First-principles data

DFT (r2SCAN) gives Ge substituting for Ga in YPdGa2 (Cmcm) (1 in 16) a lattice parameter a of 4.405 Å, a b-axis lattice constant of 10.12 Å, a unit-cell edge length c of 6.574 Å, a mean distance between the dopant and its 5 nearest neighbours of 2.646 Å and a relative change in volume per atom of -0.093 %. DFT (r2SCAN) gives the (10-11) surface of SrMn2F6 (P-31m) (14.0 Å film) an ionisation energy of 4.92 eV. r²SCAN+rVV10 predicts that a neutral N vacancy in Mn6N (C2/m) (28-atom cell, Mn-rich) (remark: doubtful: it includes the strain energy of another functional's geometry) has a formation enthalpy of 2.49 eV. DFT (r2SCAN) gives the point defect V$_{N}$ (q = 0) in zinc tantalum nitride (ZnTa$_{2}$N$_{4}$) (#227) (28-atom supercell, elemental reference states) a formation enthalpy of 3.05 eV.